| Compound | Symmetry | System | Theory | Result |
|---|---|---|---|---|
| CsLiZnF6 | P-31c | - | PET-MAD-S 1.6 (machine-learned potential) | softest optical mode frequency at q = 0 (negative if unstable) 38.07 1/cm |
| SrCa2Ni9 | R-3m | - | r²SCAN | magnetic moment 0.23 μB per atom |
| GeZnSi2O6 | P3m1 | - | MACE-MPA-0 (machine-learned potential) | softest optical mode frequency at q = 0 (negative if unstable) 16.72 1/cm |
| delafossite copper indium oxide | R-3m | uniaxially strained by -1% along [1-100] | PBEsol | softest optical mode frequency at q = 0 (negative if unstable) 121.8 1/cm |